DFT results

We ran PBE0-D3(BJ)//ωB97X-D3(BJ) on the dissociative attachment of a free electron to PH2Cl (gas phase, products PH2⁻ and Cl) (remark: not checked against measurements) and found that its thermodynamic energy threshold E_thr at 0 K is 2.16 eV.

When the reaction [C4H9S]* + GaCl3 → Cl* + [C4H9S]GaCl2* at a full inhibitor layer of butanethiol (bound by BuSH → C4H9S* + ½ H2; 5.9 per nm²) on clean molybdenum (110) surface (1.54 nm² supercell) is calculated with rev-vdW-DF2//r2SCAN+rVV10 (remark: not checked against measurements; the top may be a constrained point on the way into the layer), the ETS relative to the separated reactants is 1.40 eV.

We ran DD-RSH-CAM on Mn on Ga's site in zinc-blende GaSb in F-43m and found that its closest manganese–antimony distance, charge state 0 is 2.70 Å, its Mn displacement from the ideal lattice site, charge state 0 is 0.09 Å, its closest manganese–antimony distance, charge state -1 is 2.69 Å and its Mn displacement from the ideal lattice site, charge state -1 is 0.09 Å.

We ran HSE06 ΔSCF on an O atom (bonded to 2 Si at 1.67 to 1.70 Å with an angle of 151°; 1.4 Å from the defect's centre; 0.1 Å into the Si from the interface) at a Si vacancy (charge 0; 0.6 Å into the Si from the interface) in a stack of Si4O5N2 on Si(001) (remark: atoms' shifts narrowly missed their lab check; one small model of the interface; atoms move off their sites; includes this model's interface dipole) and found that its ΔEB(O 1s) referenced to the average line position inside the a-Si4O5N2 layer without the defect is -0.77 eV.

When an isolated system of one neutral vanadium atom and one neutral platinum atom (lowest state identified, spin-unrestricted SCF) is calculated with scalar-relativistic r2SCAN, the ⟨S²⟩ value at R = 1.3 Å is 3.76, the ⟨S²⟩ value at R = 1.4 Å is 3.76, the ⟨S²⟩ value at R = 1.5 Å is 3.77, the ⟨S²⟩ value at R = 1.6 Å is 3.77, the ⟨S²⟩ value at R = 1.8 Å is 3.80 and the ⟨S²⟩ value at R = 2 Å is 3.84.

We ran r2SCAN with semicore states on a Ga atom (bonded to 5 O at 1.89 to 2.03 Å) in amorphous mixed oxide of indium, gallium and zinc in the atomic proportions 4:2:3 (pristine, quenched model 4) (remark: such values missed their lab check; a learned potential made the glass) and found that its gallium-71 quadrupolar coupling C_Q is 14.5 MHz.

We ran HSE06 on a V_O filled by two H in amorphous In-Ga-Zn-O, In:Ga:Zn = 2:3:1 (site-averaged) (remark: a learned potential made the glass; not checked against measurements; the RPA puts such levels lower in energy) and found that its transition level ε(+2/0) measured down from the CBM is -0.50 eV and its thermodynamic transition level ε(+2/0) measured downwards from the CBM, after any downhill hop in each charge state is -0.47 eV.

We ran rev-vdW-DF2//r2SCAN+rVV10 on the reaction Mo(CO)6 → Mo(CO)5* + CO at a full inhibitor layer of 1,2,4-triazole (bound by triazole + OH* → C2H2N3* + H2O; 3.4 per nm²), less one molecule per cell, on non-crystalline SiO2 with 4.1 surface OH groups per square nanometer (1.45 nm² supercell) (remark: not checked against measurements; one patch of a glass that a learned potential made; the slab has a lower form) and found that its ETS relative to the separated reactants is 1.18 eV, its activation energy from the adsorbed state is 1.74 eV, its ΔE‡ shift of the TS level by the inhibitor (inhibited − uninhibited, best site on each) is 0.66 eV, its adsorbed-product state energy with respect to the isolated reactants is 0.82 eV and its energy of the separated products relative to the separated reactants is 1.11 eV.